First-principles data

| compound | space group | system | method | remark | result |
|---|---|---|---|---|---|
| a-TiO2 slab with 4.1 surface OH per nm² | - | MoCl5 adsorbed on a full inhibitor layer of ethanol (bound by EtOH + OH* → C2H5O* + H2O; 4.1 per nm²), less one molecule per cell,, surface cell area 1.46 nm² | rev-vdW-DF2//r2SCAN+rVV10 | not checked against measurements; one patch of a glass that a learned potential made | ΔE_ads for the molecularly adsorbed state (negative = stable) -1.30 eV |
| amorphous ternary oxide containing indium and zinc in a mole ratio of 1 to 1 | - | O atom (bonded to 2 In and 2 Zn; 3.33 Å from the defect) at an O vacancy holding one H (charge +1; as H on metal; the missing O was bonded to 3 In and 1 Zn; nearest metals Zn at 2.0 Å, In at 2.2 Å, In at 2.2 Å, In at 2.7 Å and Zn at 3.3 Å) | DFT (r2SCAN) | not checked against measurements; a learned potential made the glass; without the cell's charged background, about 0.2 eV higher per unit of positive charge; with the core hole its sign may differ | O 1s binding energy shift without final-state effects, relative to the O average in the defect-free film 0.15 eV; O 1s binding energy shift without final-state effects, relative to the same atom in the absence of the defect 0.05 eV |
| the reaction SiCl2N(C(CH3)(NCH3))(CH3)* → SiClN(C(CH3)(NCH3))(CH3)* + Cl* on Ru/Si-terminated CsCl-type RuSi(110) | - | - | harmonic transition-state theory on rev-vdW-DF2 | this method missed its lab check on barriers | decadic logarithm of the forward rate coefficient in s⁻¹ at 200 °C 3.9; decadic logarithm of the forward rate coefficient in s⁻¹ at 300 °C 5.3; decadic logarithm of the forward rate coefficient in s⁻¹ at 400 °C 6.3; log10 of the reverse reaction rate per site in s⁻¹ at unit coverages and 300 °C 6.8 |
| PdTeI | P42/mmc | r2SCAN structure | DFT (r2SCAN) | without dispersion, so weakly bound layers or chains may lie too far apart | average Fermi velocity 8.78 ×10⁵ m/s |